| Crystal | System | Method | Remark | Reverse activation barrier from the separately adsorbed products [eV] |
|---|---|---|---|---|
| the reaction SiH3Cl* → SiH2Cl* + H* on Ru/Si-terminated CsCl-type RuSi(110) precovered with 14.4 Si per nm² | 0.97 nm² cell | r²SCAN+rVV10//rev-vdW-DF2 | the same calculation in rev-vdW-DF2 missed its lab check on clean surfaces' barriers; the surface itself rearranges | 1.06 |
| reaction Si3H8* → SiH3SiH2* + SiH3* on Si-terminated IrSi(011) (axes b < a < c) precovered with 5.1 F per nm² | 1.57 nm² cell | optB88-vdW//rev-vdW-DF2 | the same calculation in rev-vdW-DF2 missed its lab check on clean surfaces' barriers; a bond is so stretched that an adsorbate may be little more than its pieces; the surface itself rearranges; only an estimate, as no saddle converged; further bonds break past the saddle | 2.78 |